Computed values

Sn at the symmetric Σ9 (114)[1-10] tilt GB in Rh (fcc), solute coverage 0.82 atoms/nm² by DFT-PBEsol (remark: the same calculation in r2SCAN missed its lab check) => E_seg at the most stable site (reference: most stable site in bulk Rh, negative = bound) -0.70 eV